First-principles data

compound  space group  method  computed band gap [eV]
IrPTe  No. 198  hybrid DFT (HSE06)  1.53